DFT results

Formula	Symmetry	Method	Average distance from Sn to its 11 nearest neighbors [Å]
Ba4Ca4GaSn3	P1	r²SCAN	3.499